Simulation summary

Co2Hf3Ge4 (C2/m), (010) slab, 6.0 Å thick film
functional: GGA-PBEsol
work function: 4.44 eV